First-principles data

Formula  Functional  Result
a Σ19(116) grain boundary in W with S for its roomy atom  PET-MAD (a learned potential)  segregation energy per defect -2.61 eV; excess volume 0.953 Å
Σ19(116) Mo grain boundary in its second form containing one open-site vacancy per 3-fold supercell  PET-MAD (a learned potential)  segregation energy per defect -0.528 eV; boundary energy 2.45 J/m²; excess volume 0.198 Å
Σ17(410) grain boundary in Cu with C in hole 1 and C in hole 2 and C for its roomy atom  PET-MAD (a learned potential)  segregation energy per defect -1.10 eV; boundary energy -1.05 J/m²; excess volume 1.16 Å
a Σ5(310) grain boundary in Cu with S in hole 1 and O in hole 3  LDA (Quantum ESPRESSO, on a learned potential's structure, mesh ang: 42)  segregation energy per defect -1.31 eV; boundary energy -1.07 J/m²
Σ19(116) tungsten grain boundary containing an interstitial oxygen impurity at site 1  PET-MAD (a learned potential)  segregation energy per defect -2.79 eV; excess volume 0.346 Å
Ru grain boundary on (20-21) with interstitial hole 3 occupied by O  r2SCAN  segregation energy per defect -1.32 eV; boundary energy 0.129 J/m²; excess volume 0.390 Å; specific resistance 0.6114 fΩ m²
C-doped Mo Σ19(116) grain boundary (dopants in interstitial positions 1 and 2)  PET-MAD (a learned potential)  segregation energy per defect -1.87 eV; boundary energy -0.0883 J/m²; excess volume 0.447 Å
S-doped Cu Σ11(113) grain boundary with one loose-site substitution per 4-fold cell  r2SCAN  segregation energy per defect -0.237 eV; excess volume 0.514 Å; specific resistance 0.4075 fΩ m²
O-doped Mo Σ5(310) GB (interstitial site 1)  PET-MAD (a learned potential)  segregation energy per defect -2.05 eV; boundary energy -0.446 J/m²; excess volume 0.346 Å
Σ5(210) boundary in cobalt with B occupying interstice 1 and H occupying interstice 3  PET-OMATPES (a learned potential)  segregation energy per defect -1.30 eV; boundary energy -1.52 J/m²; excess volume 0.500 Å
a Σ17(530) grain boundary in W with F in hole 1 and S in hole 3 and its tight atom taken out  r²SCAN (VASP, on a learned potential's structure, coarse mesh)  segregation energy per defect -3.16 eV; boundary energy -0.463 J/m²
a Σ5(210) grain boundary in Cu with O in hole 1 and O in hole 3  PET-MAD (a learned potential)  segregation energy per defect -0.534 eV; boundary energy -0.227 J/m²; excess volume 1.50 Å